crystal & symmetry & method & bulk modulus [GPa] \\
\hline
Nb$_{4}$N$_{3}$ & I4/mmm, tetragonal & r2SCAN & 299 \\